Relaxed structures from a DFT study of interstitial V at the 90° Shockley partial in Si (Fd-3m)

They can include metastable forms and reference structures, such as a clean host or a free molecule. Learned potentials proposed many of the starting structures, and made any amorphous part.

The defect in the dipole's cell (Si576V, charge +1, net moment 2 μB), relaxed in r2SCAN:
577
Lattice="18.8433 -18.9121 -0.0004 21.0148 18.9121 -0.0003 0 0 15.3992" pbc="T T T"
Si 16.457 -12.987 0.042
Si 23.087 -12.984 0.044
Si 18.673 -12.2 0.037
Si 25.26 -12.147 0.039
Si 11.931 -9.849 0.028
Si 7.476 -6.655 0.049
Si 9.706 -5.788 0.045
Si 31.926 -2.926 0.005
Si 30.727 3.378 0.043
Si 30.723 5.797 0.035
Si 32.951 6.664 0.041
Si 26.254 9.061 0.001
Si 28.495 9.858 0.029
Si 15.181 12.16 0.03
Si 21.759 12.211 0.035
Si 17.354 12.991 0.036
Si 23.973 13.001 0.045
Si 21.01 -16.147 0.096
Si 16.559 -15.346 0.08
Si 9.697 -3.371 0.067
Si 5.072 -2.747 0.104
Si 35.362 2.761 0.086
Si 8.645 2.899 0.129
Si 4.344 3.574 0.099
Si 17.261 15.34 0.087
Si 23.877 15.36 0.086
Si 19.433 16.161 0.091
Si 31.428 -0.571 0.161
Si 37.976 -0.392 0.162
Si 2.487 0.407 0.182
Si 35.73 0.41 0.205
Si 4.742 -0.391 0.255
Si 9.089 0.621 0.531
Si 11.357 0.629 1.425
Si 28.906 -0.513 1.701
Si 15.739 -0.395 1.694
Si 24.656 0.411 1.723
Si 26.361 -3.624 1.839
Si 13.148 -3.474 1.824
Si 19.896 -3.543 1.834
Si 28.525 -2.827 1.814
Si 15.447 -2.741 1.822
Si 22.131 -2.732 1.829
Si 22.397 -0.382 1.768
Si 18 0.394 1.759
Si 18.281 2.743 1.819
Si 24.962 2.756 1.833
Si 11.774 2.911 1.785
Si 27.26 3.495 1.84
Si 13.988 3.597 1.805
Si 20.517 3.55 1.834
Si 14.052 5.936 1.845
Si 15.287 -9.848 1.926
Si 21.941 -9.848 1.92
Si 28.519 -9.796 1.871
Si 17.52 -9.06 1.917
Si 24.137 -9.044 1.913
Si 30.735 -6.793 1.87
Si 17.554 -6.695 1.877
Si 24.145 -6.704 1.877
Si 26.354 -5.953 1.861
Si 13.084 -5.855 1.878
Si 19.788 -5.902 1.872
Si 20.629 5.909 1.87
Si 27.331 5.872 1.886
Si 29.593 6.625 1.95
Si 16.259 6.698 1.867
Si 22.861 6.702 1.881
Si 9.684 6.799 1.863
Si 16.286 9.041 1.905
Si 22.899 9.065 1.918
Si 11.903 9.803 1.871
Si 18.482 9.848 1.916
Si 25.13 9.851 1.93
Si 17.696 -16.142 2.012
Si 19.893 -15.348 2.012
Si 13.077 -13.039 1.971
Si 19.785 -12.994 1.968
Si 15.308 -12.223 1.96
Si 21.982 -12.2 1.963
Si 10.814 -9.027 1.954
Si 10.827 -6.622 1.958
Si 32.913 -6.005 1.961
Si 6.321 -5.886 1.979
Si 32.905 -3.681 2.028
Si 6.248 -3.513 2.017
Si 35.02 -2.758 2.025
Si 8.468 -2.648 2.028
V 30.89 -1.961 2.025
Si 31.924 2.606 1.996
Si 5.438 2.77 2.035
Si 34.158 3.491 2
Si 7.566 3.663 2.041
Si 7.506 5.995 1.97
Si 29.61 9.031 1.953
Si 18.452 12.202 1.956
Si 25.109 12.221 1.965
Si 20.647 13.002 1.965
Si 20.547 15.357 2.008
Si 22.741 16.154 2.018
Si 1.42 -0.398 2.101
Si 34.63 -0.421 2.121
Si 39.028 0.412 2.089
Si 32.324 0.242 2.232
Si 5.807 0.423 2.205
Si 8.087 -0.31 2.39
Si 12.372 -0.304 3.42
Si 14.665 0.406 3.594
Si 27.842 0.368 3.592
Si 12.026 -2.646 3.741
Si 19.072 -0.4 3.693
Si 25.621 -0.386 3.68
Si 21.323 0.41 3.702
Si 14.994 2.75 3.722
Si 17.217 3.536 3.748
Si 10.772 3.759 3.736
Si 18.633 -9.845 3.847
Si 25.224 -9.822 3.843
Si 14.164 -9.054 3.846
Si 20.848 -9.053 3.84
Si 27.423 -9.05 3.801
Si 14.195 -6.671 3.807
Si 20.874 -6.695 3.803
Si 27.42 -6.729 3.791
Si 29.639 -6.042 3.771
Si 16.449 -5.904 3.797
Si 23.087 -5.892 3.799
Si 29.629 -3.73 3.761
Si 16.548 -3.541 3.754
Si 23.179 -3.537 3.765
Si 18.81 -2.752 3.755
Si 25.394 -2.737 3.765
Si 28.341 2.683 3.784
Si 21.6 2.761 3.757
Si 23.859 3.553 3.764
Si 17.324 5.892 3.787
Si 23.966 5.915 3.802
Si 10.778 6.065 3.776
Si 12.997 6.74 3.775
Si 19.538 6.697 3.799
Si 26.219 6.684 3.816
Si 13.003 9.061 3.797
Si 19.574 9.055 3.837
Si 15.203 9.826 3.834
Si 21.788 9.851 3.847
Si 21.008 -16.15 3.946
Si 16.551 -15.352 3.927
Si 16.451 -12.993 3.89
Si 23.082 -12.99 3.894
Si 18.667 -12.205 3.886
Si 25.255 -12.156 3.889
Si 11.926 -9.857 3.876
Si 7.477 -6.656 3.898
Si 9.707 -5.788 3.894
Si 9.698 -3.372 3.916
Si 35.352 2.752 3.934
Si 30.697 3.351 3.897
Si 4.341 3.569 3.949
Si 30.708 5.778 3.881
Si 32.939 6.651 3.89
Si 26.254 9.062 3.851
Si 28.495 9.856 3.878
Si 15.18 12.16 3.878
Si 21.759 12.21 3.885
Si 17.352 12.994 3.885
Si 23.973 13 3.895
Si 17.269 15.345 3.937
Si 23.877 15.359 3.936
Si 19.438 16.162 3.94
Si 5.072 -2.747 3.954
Si 37.941 -0.395 4.007
Si 2.486 0.405 4.034
Si 35.675 0.397 4.046
Si 8.646 2.899 3.978
Si 31.808 -2.946 4.072
Si 4.742 -0.391 4.106
Si 31.171 -0.632 4.275
Si 9.092 0.621 4.38
Si 11.36 0.629 5.274
Si 28.969 -0.578 5.363
Si 15.739 -0.395 5.546
Si 22.357 -0.384 5.645
Si 18 0.393 5.614
Si 24.592 0.419 5.619
Si 11.774 2.911 5.635
Si 28.519 -9.798 5.723
Si 30.73 -6.777 5.714
Si 17.553 -6.695 5.728
Si 24.155 -6.697 5.727
Si 13.084 -5.856 5.728
Si 19.785 -5.904 5.724
Si 26.36 -5.928 5.711
Si 26.421 -3.593 5.681
Si 13.149 -3.474 5.674
Si 19.889 -3.545 5.689
Si 28.626 -2.872 5.667
Si 15.448 -2.741 5.673
Si 22.12 -2.736 5.689
Si 18.281 2.742 5.67
Si 24.946 2.76 5.693
Si 20.516 3.549 5.686
Si 27.242 3.512 5.709
Si 13.988 3.597 5.655
Si 14.052 5.935 5.696
Si 20.629 5.908 5.721
Si 27.324 5.883 5.746
Si 16.259 6.698 5.716
Si 22.861 6.702 5.732
Si 9.686 6.798 5.714
Si 11.901 9.815 5.716
Si 13.084 -13.026 5.82
Si 19.783 -12.994 5.817
Si 15.312 -12.216 5.809
Si 21.981 -12.2 5.812
Si 15.289 -9.844 5.776
Si 21.942 -9.846 5.77
Si 17.521 -9.059 5.767
Si 10.813 -9.029 5.803
Si 24.138 -9.04 5.763
Si 10.827 -6.623 5.807
Si 32.922 -6.009 5.809
Si 6.322 -5.886 5.828
Si 31.941 2.643 5.843
Si 34.168 3.511 5.847
Si 7.507 5.994 5.82
Si 29.591 6.622 5.8
Si 16.286 9.041 5.755
Si 29.61 9.029 5.802
Si 22.899 9.065 5.768
Si 18.481 9.849 5.765
Si 25.13 9.851 5.78
Si 18.449 12.203 5.806
Si 25.11 12.221 5.814
Si 20.645 13.002 5.814
Si 17.692 -16.143 5.859
Si 19.89 -15.349 5.861
Si 32.92 -3.682 5.947
Si 6.25 -3.514 5.866
Si 35.025 -2.753 5.867
Si 8.47 -2.648 5.877
Si 1.408 -0.4 5.946
Si 39.01 0.409 5.93
Si 5.439 2.77 5.884
Si 7.567 3.662 5.891
Si 20.546 15.358 5.859
Si 22.74 16.154 5.868
Si 34.606 -0.415 5.99
Si 32.308 0.285 6.1
Si 5.811 0.423 6.053
Si 8.089 -0.31 6.239
Si 12.372 -0.304 7.271
Si 27.987 0.332 7.344
Si 14.665 0.407 7.447
Si 25.709 -0.389 7.492
Si 27.419 -9.051 7.649
Si 27.419 -6.732 7.636
Si 29.636 -6.052 7.632
Si 16.45 -5.903 7.649
Si 23.094 -5.887 7.648
Si 29.642 -3.75 7.6
Si 16.548 -3.54 7.607
Si 23.196 -3.531 7.613
Si 18.809 -2.752 7.612
Si 25.415 -2.736 7.597
Si 12.025 -2.646 7.591
Si 19.061 -0.4 7.556
Si 21.306 0.413 7.575
Si 28.378 2.669 7.611
Si 14.993 2.751 7.574
Si 21.595 2.762 7.614
Si 17.217 3.535 7.598
Si 23.854 3.557 7.623
Si 10.772 3.759 7.586
Si 17.324 5.89 7.636
Si 10.778 6.064 7.627
Si 12.995 6.744 7.624
Si 19.538 6.696 7.65
Si 12.999 9.066 7.645
Si 16.454 -12.989 7.739
Si 23.082 -12.991 7.743
Si 18.67 -12.202 7.735
Si 25.254 -12.158 7.738
Si 11.928 -9.851 7.727
Si 18.636 -9.842 7.697
Si 25.223 -9.825 7.692
Si 14.167 -9.05 7.696
Si 20.851 -9.049 7.69
Si 7.477 -6.656 7.747
Si 14.196 -6.669 7.658
Si 20.88 -6.691 7.653
Si 9.707 -5.788 7.744
Si 30.719 3.372 7.744
Si 30.715 5.791 7.733
Si 23.964 5.918 7.657
Si 26.216 6.691 7.673
Si 32.946 6.661 7.74
Si 19.575 9.054 7.685
Si 26.252 9.067 7.705
Si 15.201 9.823 7.683
Si 21.788 9.85 7.697
Si 28.495 9.857 7.727
Si 15.179 12.155 7.731
Si 21.76 12.21 7.733
Si 17.348 12.997 7.734
Si 23.974 13 7.744
Si 21.008 -16.15 7.793
Si 16.553 -15.349 7.776
Si 9.697 -3.371 7.766
Si 31.767 -2.886 7.824
Si 5.074 -2.747 7.803
Si 35.355 2.758 7.782
Si 8.646 2.899 7.828
Si 4.341 3.569 7.797
Si 17.261 15.35 7.79
Si 23.879 15.359 7.784
Si 19.433 16.164 7.789
Si 37.94 -0.393 7.859
Si 2.488 0.405 7.874
Si 35.675 0.401 7.901
Si 4.744 -0.391 7.95
Si 31.31 -0.603 8.141
Si 9.091 0.621 8.23
Si 11.358 0.629 9.125
Si 29.066 -0.606 9.159
Si 15.735 -0.395 9.4
Si 24.663 0.411 9.444
Si 26.436 -3.58 9.524
Si 13.147 -3.473 9.525
Si 19.902 -3.541 9.539
Si 28.651 -2.889 9.507
Si 15.447 -2.741 9.524
Si 22.139 -2.733 9.537
Si 22.404 -0.383 9.484
Si 17.994 0.396 9.472
Si 18.279 2.744 9.523
Si 24.965 2.757 9.537
Si 11.773 2.912 9.486
Si 27.264 3.495 9.543
Si 13.986 3.601 9.506
Si 20.513 3.552 9.541
Si 14.048 5.942 9.547
Si 15.295 -9.836 9.626
Si 21.947 -9.842 9.62
Si 28.519 -9.796 9.571
Si 17.527 -9.053 9.617
Si 24.143 -9.035 9.612
Si 30.736 -6.784 9.567
Si 17.559 -6.69 9.578
Si 24.164 -6.691 9.576
Si 13.084 -5.854 9.578
Si 19.792 -5.899 9.574
Si 26.37 -5.919 9.556
Si 20.627 5.91 9.573
Si 27.333 5.873 9.588
Si 29.595 6.63 9.649
Si 16.259 6.695 9.564
Si 22.859 6.704 9.585
Si 9.684 6.8 9.564
Si 16.287 9.035 9.6
Si 22.898 9.067 9.62
Si 11.901 9.812 9.57
Si 18.481 9.848 9.613
Si 25.129 9.855 9.633
Si 17.699 -16.138 9.707
Si 19.896 -15.346 9.709
Si 13.093 -13.013 9.669
Si 19.787 -12.99 9.666
Si 15.32 -12.207 9.659
Si 21.985 -12.196 9.662
Si 10.814 -9.025 9.653
Si 10.827 -6.62 9.657
Si 32.919 -5.992 9.653
Si 6.322 -5.886 9.678
Si 32.873 -3.662 9.714
Si 6.249 -3.513 9.716
Si 34.997 -2.758 9.714
Si 8.469 -2.648 9.727
Si 31.959 2.666 9.698
Si 5.437 2.77 9.733
Si 34.182 3.528 9.696
Si 7.566 3.663 9.74
Si 7.506 5.994 9.67
Si 29.61 9.035 9.652
Si 18.451 12.202 9.65
Si 25.108 12.223 9.666
Si 20.647 13.002 9.662
Si 20.55 15.357 9.703
Si 22.744 16.154 9.715
Si 1.422 -0.398 9.789
Si 39.033 0.415 9.767
Si 34.628 -0.412 9.855
Si 5.807 0.423 9.902
Si 32.347 0.324 9.993
Si 8.087 -0.31 10.088
Si 12.368 -0.304 11.121
Si 28.073 0.324 11.182
Si 25.771 -0.388 11.333
Si 14.658 0.407 11.296
Si 25.442 -2.73 11.447
Si 12.024 -2.646 11.441
Si 19.081 -0.399 11.4
Si 21.337 0.41 11.414
Si 14.991 2.751 11.422
Si 17.214 3.539 11.45
Si 10.771 3.76 11.436
Si 18.641 -9.837 11.547
Si 25.226 -9.821 11.542
Si 14.171 -9.046 11.546
Si 20.857 -9.044 11.54
Si 27.422 -9.044 11.499
Si 14.198 -6.665 11.508
Si 20.888 -6.686 11.503
Si 27.426 -6.724 11.484
Si 29.643 -6.042 11.483
Si 16.452 -5.9 11.498
Si 23.104 -5.88 11.497
Si 29.655 -3.738 11.462
Si 16.551 -3.538 11.455
Si 23.215 -3.525 11.464
Si 18.814 -2.75 11.458
Si 28.399 2.67 11.454
Si 21.605 2.761 11.46
Si 23.866 3.551 11.467
Si 17.322 5.894 11.488
Si 23.969 5.914 11.504
Si 10.777 6.066 11.477
Si 12.993 6.749 11.479
Si 19.536 6.699 11.5
Si 26.222 6.684 11.516
Si 12.997 9.073 11.502
Si 19.573 9.057 11.535
Si 15.204 9.817 11.528
Si 21.787 9.853 11.548
Si 21.008 -16.149 11.644
Si 16.566 -15.341 11.626
Si 16.462 -12.982 11.589
Si 23.083 -12.989 11.594
Si 18.676 -12.197 11.585
Si 25.255 -12.155 11.589
Si 11.932 -9.845 11.577
Si 7.477 -6.655 11.598
Si 9.707 -5.788 11.594
Si 9.696 -3.371 11.616
Si 31.789 -2.887 11.635
Si 35.371 2.769 11.629
Si 30.73 3.394 11.589
Si 4.341 3.571 11.648
Si 30.721 5.807 11.584
Si 32.953 6.67 11.59
Si 26.255 9.063 11.552
Si 28.495 9.858 11.578
Si 15.187 12.145 11.558
Si 21.758 12.212 11.584
Si 17.354 12.993 11.58
Si 23.972 13.002 11.595
Si 17.269 15.344 11.618
Si 23.876 15.361 11.636
Si 19.44 16.162 11.632
Si 5.072 -2.747 11.654
Si 37.985 -0.391 11.698
Si 2.487 0.406 11.726
Si 35.744 0.417 11.726
Si 8.645 2.9 11.678
Si 4.742 -0.391 11.802
Si 31.36 -0.606 11.987
Si 9.088 0.622 12.081
Si 29.133 -0.575 13.05
Si 11.355 0.629 12.975
Si 15.737 -0.395 13.244
Si 22.429 -0.383 13.329
Si 17.998 0.395 13.312
Si 24.703 0.404 13.289
Si 11.772 2.911 13.335
Si 28.52 -9.791 13.421
Si 30.731 -6.758 13.429
Si 17.561 -6.688 13.427
Si 24.172 -6.684 13.426
Si 13.085 -5.854 13.428
Si 19.794 -5.897 13.422
Si 26.38 -5.907 13.406
Si 26.464 -3.568 13.382
Si 13.148 -3.473 13.374
Si 19.904 -3.539 13.386
Si 28.682 -2.849 13.371
Si 15.447 -2.741 13.372
Si 22.142 -2.73 13.381
Si 18.281 2.744 13.37
Si 24.974 2.754 13.385
Si 27.271 3.493 13.386
Si 13.986 3.598 13.355
Si 20.516 3.551 13.385
Si 14.05 5.937 13.395
Si 20.629 5.91 13.42
Si 27.336 5.871 13.434
Si 16.257 6.7 13.417
Si 22.861 6.703 13.431
Si 9.686 6.803 13.414
Si 11.898 9.829 13.429
Si 13.101 -13.002 13.519
Si 19.789 -12.989 13.517
Si 15.327 -12.201 13.509
Si 21.987 -12.193 13.513
Si 15.298 -9.832 13.475
Si 21.95 -9.838 13.47
Si 17.529 -9.05 13.467
Si 10.815 -9.025 13.504
Si 24.147 -9.029 13.462
Si 10.828 -6.62 13.508
Si 32.937 -6.029 13.492
Si 6.321 -5.886 13.528
Si 32.935 -3.709 13.482
Si 31.977 2.697 13.539
Si 34.201 3.542 13.545
Si 7.507 5.997 13.52
Si 29.596 6.63 13.501
Si 16.285 9.043 13.454
Si 29.611 9.035 13.504
Si 22.899 9.066 13.468
Si 18.48 9.85 13.465
Si 25.13 9.851 13.48
Si 18.45 12.203 13.502
Si 25.109 12.221 13.515
Si 20.645 13.003 13.514
Si 17.699 -16.138 13.561
Si 19.896 -15.345 13.562
Si 6.249 -3.513 13.566
Si 35.038 -2.764 13.557
Si 8.468 -2.648 13.577
Si 1.423 -0.396 13.646
Si 39.034 0.415 13.629
Si 5.438 2.771 13.584
Si 7.566 3.664 13.591
Si 20.543 15.358 13.556
Si 22.739 16.155 13.568
Si 34.733 -0.411 13.673
Si 32.501 0.372 13.726
Si 5.806 0.424 13.753
Si 8.085 -0.31 13.939
Si 12.37 -0.304 14.97
Si 28.118 0.337 15.08
Si 14.663 0.406 15.144
Si 19.076 -0.399 15.24
Si 25.796 -0.382 15.2
Si 21.329 0.411 15.246
Si 27.434 -9.029 15.349
Si 27.44 -6.702 15.335
Si 16.451 -5.902 15.347
Si 23.099 -5.882 15.344
Si 29.69 -3.658 15.346
Si 16.55 -3.539 15.303
Si 23.206 -3.525 15.31
Si 18.811 -2.75 15.304
Si 25.431 -2.723 15.288
Si 12.024 -2.646 15.291
Si 28.396 2.685 15.307
Si 14.993 2.75 15.271
Si 21.604 2.761 15.305
Si 17.216 3.538 15.297
Si 23.865 3.551 15.311
Si 10.771 3.759 15.286
Si 17.323 5.894 15.337
Si 10.778 6.065 15.326
Si 12.996 6.742 15.324
Si 19.537 6.698 15.349
Si 13.002 9.063 15.345
Si 18.638 -9.84 15.397
Si 25.233 -9.81 15.392
Si 14.169 -9.048 15.396
Si 20.853 -9.046 15.39
Si 14.197 -6.667 15.358
Si 20.884 -6.688 15.351
Si 29.66 -5.99 15.36
Si 23.968 5.914 15.351
Si 26.222 6.682 15.363
Si 19.574 9.056 15.385
Si 15.202 9.827 15.386
Si 21.788 9.851 15.397
